Simulation summary

PET-MAD-S 1.6 (machine-learned potential) run on rock-salt GaP finished: longitudinal speed of sound in a polycrystal = 5.837 km/s, transverse speed of sound in a polycrystal = 3.305 km/s, elastic Debye temperature = 428.2 K; vs expt.: GaP (F-43m): longitudinal speed of sound = 6.32 km/s (298 K), transverse speed of sound = 3.75 km/s, Debye temperature = 446 K (300 K)
PBEsol run on MnRu₃Al₂ (No. 123) (remark: not the ground state) finished: longitudinal speed of sound in a polycrystal = 6.697 km/s, transverse speed of sound in a polycrystal = 3.747 km/s, elastic Debye temperature = 528.3 K
HSE06 run on Ti₆Ga₂Se (No. 225) finished: longitudinal speed of sound in a polycrystal = 5.876 km/s, transverse speed of sound in a polycrystal = 3.087 km/s, elastic Debye temperature = 395.2 K
PBEsol run on MgZrCoIn (No. 216), in the MgZrIrIn lattice finished: longitudinal speed of sound in a polycrystal = 4.515 km/s, transverse speed of sound in a polycrystal = 2.343 km/s, elastic Debye temperature = 300.2 K
LDA run on Ge₃P₄ (No. 215) finished: longitudinal speed of sound in a polycrystal = 5.408 km/s, transverse speed of sound in a polycrystal = 3.284 km/s, elastic Debye temperature = 401.0 K
EAM (force field) run on Mg₂Pd (No. 225) finished: longitudinal speed of sound in a polycrystal = 3.880 km/s, transverse speed of sound in a polycrystal = 1.288 km/s, elastic Debye temperature = 151.5 K
PBEsol run on TiFeNi₂ (No. 139) finished: longitudinal speed of sound in a polycrystal = 6.413 km/s, transverse speed of sound in a polycrystal = 3.464 km/s, elastic Debye temperature = 509.9 K
PET-OMat-S (machine-learned potential) run on WCr₄Al (No. 216) finished: longitudinal speed of sound in a polycrystal = 6.410 km/s, transverse speed of sound in a polycrystal = 3.300 km/s, elastic Debye temperature = 469.2 K
PBEsol run on Fe3TlCd2 (P4/mmm) finished: longitudinal speed of sound in a polycrystal = 3.905 km/s, transverse speed of sound in a polycrystal = 1.906 km/s, elastic Debye temperature = 253.3 K
PET-OMat-S (machine-learned potential) run on MgSn3N4 (Pm-3m) finished: longitudinal speed of sound in a polycrystal = 5.909 km/s, transverse speed of sound in a polycrystal = 3.438 km/s, elastic Debye temperature = 482.6 K
PET-OMat-S (machine-learned potential) run on ZrCo₂Zn (No. 225) finished: longitudinal speed of sound in a polycrystal = 5.436 km/s, transverse speed of sound in a polycrystal = 2.922 km/s, elastic Debye temperature = 406.0 K
CHGNet 0.3.0 (machine-learned potential) run on rock-salt ZrN (No. 225) finished: longitudinal speed of sound in a polycrystal = 6.319 km/s, transverse speed of sound in a polycrystal = 2.598 km/s, elastic Debye temperature = 379.4 K; vs expt.: Debye temperature = 515 K (B1, calorimetric, computed per mole of metal atoms only, low-temperature specific heat)
SevenNet-0 (machine-learned potential) run on CaSnS₃ (No. 221), under an applied pressure of 12 GPa finished: longitudinal speed of sound in a polycrystal = 6.224 km/s, transverse speed of sound in a polycrystal = 2.811 km/s, elastic Debye temperature = 339.0 K
SevenNet-l3i5 (machine-learned potential) run on C15 LaAl₂ finished: longitudinal speed of sound in a polycrystal = 4.221 km/s, transverse speed of sound in a polycrystal = 1.773 km/s, elastic Debye temperature = 211.2 K; vs expt.: Debye temperature = 374 K (cubic Laves)
PBEsol run on YTaN₂O (No. 46) finished: longitudinal speed of sound in a polycrystal = 6.574 km/s, transverse speed of sound in a polycrystal = 3.548 km/s, elastic Debye temperature = 511.7 K
SevenNet-0 (machine-learned potential) run on CeNi₂In (No. 225) finished: longitudinal speed of sound in a polycrystal = 3.715 km/s, transverse speed of sound in a polycrystal = 1.337 km/s, elastic Debye temperature = 173.3 K
PET-OMat-S (machine-learned potential) run on Sn₄GaS₈ (No. 216) finished: longitudinal speed of sound in a polycrystal = 3.760 km/s, transverse speed of sound in a polycrystal = 1.802 km/s, elastic Debye temperature = 207.3 K
PBEsol run on NaCaTlSi (No. 216) finished: longitudinal speed of sound in a polycrystal = 3.658 km/s, transverse speed of sound in a polycrystal = 2.124 km/s, elastic Debye temperature = 243.3 K
PBEsol run on FePt₃ (No. 166), in the MoPt₃ lattice finished: longitudinal speed of sound in a polycrystal = 4.057 km/s, transverse speed of sound in a polycrystal = 1.997 km/s, elastic Debye temperature = 270.6 K
PBEsol run on WCu₇ (No. 225), in the WRh₇ lattice finished: longitudinal speed of sound in a polycrystal = 3.805 km/s, transverse speed of sound in a polycrystal = 2.017 km/s, elastic Debye temperature = 280.5 K
MACE-MPA-0+D3(BJ) (machine-learned potential) run on LiZrRhSi (No. 216) finished: longitudinal speed of sound in a polycrystal = 7.026 km/s, transverse speed of sound in a polycrystal = 3.566 km/s, elastic Debye temperature = 491.4 K
MACE-MPA-0 (machine-learned potential) run on K₂ScRuO₆ (No. 225) finished: longitudinal speed of sound in a polycrystal = 7.199 km/s, transverse speed of sound in a polycrystal = 4.006 km/s, elastic Debye temperature = 563.2 K
r2SCAN run on Ga₂Al₄AsSb₅ (No. 25) finished: longitudinal speed of sound in a polycrystal = 4.776 km/s, transverse speed of sound in a polycrystal = 2.764 km/s, elastic Debye temperature = 300.0 K
PET-OMAD-S (machine-learned potential) run on TaGe (No. 225) finished: longitudinal speed of sound in a polycrystal = 4.192 km/s, transverse speed of sound in a polycrystal = 2.025 km/s, elastic Debye temperature = 260.8 K